First-principles data

crystal	space group	method	remark	E<sub>f</sub> [eV/atom]
Tl<sub>2</sub>MgSiSe<sub>4</sub>	No. 121	PET-OMat-S (machine-learned potential)	-	-0.67
Ni<sub>2</sub>Ru<sub>4</sub>Sc<sub>5</sub>Hf	No. 139	r²SCAN	-	-0.66
Co<sub>4</sub>BC	No. 43	GGA-PBEsol	doubtful: the cell's symmetry or starting geometry may have kept it from a lower structure	-0.02
Mg2Cd2ZnS5	Cm	vdW-DF3-opt2	doubtful: it includes the strain energy of another functional's geometry	-1.08
Ir<sub>4</sub>Mg	No. 87	r2SCAN+rVV10	-	-0.13
VIr3	Pm-3m	HSE	doubtful: it includes the strain energy of another functional's geometry	-0.59
Ag<sub>3</sub>Zr<sub>2</sub>	No. 129	PET-OMat-S (machine-learned potential)	-	-0.10
SrCa3Au2Zn6	Pm	LDA	doubtful: it includes the strain energy of another functional's geometry	-0.39
Al<sub>4</sub>CuNi<sub>4</sub>Pt	No. 38	r²SCAN	-	-0.60
SnIr<sub>2</sub>SrSb	No. 129	HSE	-	-0.59
NiS<sub>6</sub>F<sub>2</sub>	No. 12	r2SCAN+rVV10	not the ground state; doubtful: it includes the strain energy of another functional's geometry	-0.62
orthorhombic perovskite lanthanum gallate	-	TM	doubtful: it includes the strain energy of another functional's geometry	-2.85